First-principles data

Mg2AsI [P3m1, #156], neutral interstitial magnesium (Mg_i), pure-element reservoirs, 36-atom supercell by MACE-MPA-0+D3(BJ) (machine-learned potential) => energy of formation 1.03 eV
orthorhombic barium indate, neutral oxygen-site vacancy (VO) (site 1 of 3), pure-element reservoirs, 36-atom supercell by DFT (LDA) (remark: doubtful: it includes the strain energy of another functional's geometry) => energy of formation 3.86 eV
Zr3HfO8 [Amm2, #38], neutral oxygen-site vacancy (VO) (site 4 of 6), pure-element reservoirs, 24-atom supercell by SevenNet-l3i5 (machine-learned potential) => energy of formation 5.94 eV
Bi2O2Se (bismuth oxyselenide) [I4/mmm, #139], neutral oxygen-site vacancy (VO), pure-element reservoirs, 25-atom supercell by DFT (LDA) (remark: doubtful: it includes the strain energy of another functional's geometry) => energy of formation 3.64 eV
Cd5MgS3Te3 [Pm, #6], neutral sulfur-site vacancy (VS) (next to 2 Cd and 2 Mg), pure-element reservoirs, 24-atom supercell by MACE-MPA-0 (machine-learned potential) => energy of formation 3.06 eV
SnSiO4 [P-421m, #113], neutral silicon-site vacancy (VSi), pure-element reservoirs, 24-atom supercell by SCAN (remark: doubtful: it includes the strain energy of another functional's geometry) => energy of formation 14.37 eV
L12 Fe3Ge, neutral nitrogen in an interstitial position (N_i), 32-atom host supercell, Fe-rich regime by DFT-PBEsol => energy of formation -0.31 eV
Si5C3 [P-43m, #215], neutral interstitial silicon (Si_i), 32-atom host supercell, C-rich regime by DFT-PBEsol => energy of formation 2.43 eV
NbVN2 [Pmma], neutral Nb-on-V antisite, 32-atom cell, from the pure elements by DFT-PBE => energy of formation -0.16 eV
HfSiC2 [P3m1, #156], neutral antisite carbon on the silicon sublattice (CSi) (site 2 of 3), pure-element reservoirs, 36-atom supercell by SevenNet-l3i5 (machine-learned potential) => energy of formation 4.83 eV
In2CuLiSe4 [I-4, #82], neutral antisite copper on the lithium sublattice (CuLi), pure-element reservoirs, 32-atom supercell by DFT-PBEsol => energy of formation 1.72 eV
1T-hafnium disulfide, neutral interstitial hafnium (Hf_i), biaxially strained by -3% in the (0001) plane, supercell of 27 atoms, hafnium-rich by MACE-MPA-0+D3(BJ) (machine-learned potential) => energy of formation -2.10 eV
Nb2TaZrN4 [P-6m2, #187], neutral zirconium-site vacancy (VZr), pure-element reservoirs, 32-atom supercell by DFT-r2SCAN => energy of formation 1.87 eV
NiCo3Si8 [I4/mmm, #139], neutral carbon in an interstitial position (C_i), pure-element reservoirs, 24-atom supercell by DFT-r2SCAN (remark: doubtful: it includes the strain energy of another functional's geometry) => energy of formation 3.53 eV
TaTiSr2O6 [P4/mmm, #123], neutral oxygen-site vacancy (VO) (next to 1 Ta and 1 Ti), pure-element reservoirs, 30-atom supercell by revPBE (remark: doubtful: it includes the strain energy of another functional's geometry) => energy of formation 6.13 eV
Al5GaAs6 [Pmm2, #25], neutral arsenic-site vacancy (VAs) (site 1 of 4), pure-element reservoirs, 24-atom supercell by DFT-PBEsol => energy of formation 3.79 eV
Zr3Si3N8 [R3], neutral Si vacancy, 28-atom cell, from the pure elements by DFT-PBE (remark: doubtful: it includes the strain energy of another functional's geometry) => energy of formation 6.31 eV
InGaSSe [P3m1], neutral In vacancy (next to 1 Ga and 3 S), 32-atom cell, from the pure elements by r2SCAN+D3(BJ)-ATM (remark: doubtful) => energy of formation 3.77 eV
MoReO6 [P4mm, #99], neutral oxygen-site vacancy (VO) (next to 1 Mo and 1 Re), pure-element reservoirs, 32-atom supercell by DFT-r2SCAN (remark: doubtful) => energy of formation 3.31 eV
tetragonal BTO [P4mm, #99], neutral titanium-site vacancy (VTi), pure-element reservoirs, 40-atom supercell by optB86b-vdW (remark: doubtful: it includes the strain energy of another functional's geometry) => energy of formation 14.56 eV
TiHfSi4 [Amm2, #38], neutral titanium-site vacancy (VTi), biaxial ε∥ = -2.4%, (010) plane in the ordered lattice's basis, cell size 30 atoms, μi at pure-element values by DFT-PBE => energy of formation 2.48 eV
AgMo2KC2 [P-6m2, #187], neutral silver-site vacancy (VAg), pure-element reservoirs, 24-atom supercell by DFT-PBE => energy of formation 1.35 eV
Al2Ga2AsPSb2 [Pm], neutral Al vacancy (next to 1 As and 3 Sb), 32-atom cell, from the pure elements by MACE-MPA-0 (machine-learned potential) => energy of formation 1.40 eV
Cu4NH [P-42m, #111], neutral hydrogen-site vacancy (VH), (001) biaxial strain ε = +1.2%, 24-atom cell, relative to the pure elements by SevenNet-l3i5 (machine-learned potential) => energy of formation -0.26 eV